DFT results

We ran transition-state theory on r2SCAN+rVV10 (no better than guessing on published processes) on the initial uptake of bis(ethylcyclopentadienyl)ruthenium after the inhibitor hexanethiol (100 Pa; a layer with a one-molecule gap in each cell wherever it stays) on bare Cu(111) versus methylated amorphous SiO$_2$ (SiOCH model) with 2.8 Si-CH$_3$ per nm² and 1.4 OH per nm² (p$_{precursor}$ = 10 Pa) (remark: this method missed its lab check on sticking probabilities; first steps on ideal surfaces, not a film's selectivity; one patch of a glass that a learned potential made; the limits are for a further step that takes 1 s or no time; the slab may have a lower form; this approach missed its lab check on selectivity; uptake on Cu(111) is rough; uptake on SiOCH may be too high) and found that its lower limit of log10 of the uptake rate on Cu(111) over that on SiOCH (150 °C) is -10.2 and its upper limit of log10 of the uptake rate on Cu(111) over that on SiOCH (150 °C) is -6.3.